Simulation summary

1. α-cristobalite SiO<sub>2</sub>(101) surface with 4.9 single silanol groups per nm², band of the Si-O stretch of OH bonded to Si (one mode per cell) at the reacting site after the step La-O-H* + Hf(NMe2)4 → La-O-Hf(NMe2)3* + HNMe2 (earlier: LaCp3 binds at O-H and loses Cp as CpH, then H2O replaces the grafted group's Cp with OH, releasing CpH (twice)), 1.6 nm² cell: PBEsol (remark: not checked against measurements; another conformer than in r2SCAN+rVV10; other bonds also changed, which the equation doesn't show; the product may have lower forms; rough, from few k-points) in-plane infrared intensity I<sub>x</sub> + I<sub>y</sub> per cell 38 km/mol